Calculated properties

| compound | system | method | remark | r_min at 1 eV [Å] | r_min at 3 eV [Å] | r_min at 10 eV [Å] | r_min at 30 eV [Å] | r_min at 100 eV [Å] | r_min at 300 eV [Å] |
|---|---|---|---|---|---|---|---|---|---|
| an isolated pair of neutral Fe and Ba atoms | lowest electronic state found, head-on collision, by centre-of-mass energy | scalar-relativistic ωB97M-V | not checked against measurements | 2.134 | 1.816 | 1.572 | 1.335 | 1.079 | 0.858 |
| pair of neutral Cu and Rh atoms in vacuum | lowest-energy state found, zero impact parameter, as a function of c.m. collision energy | scalar-relativistic r2SCAN | not checked against measurements | 1.760 | 1.673 | 1.499 | 1.292 | 1.047 | 0.822 |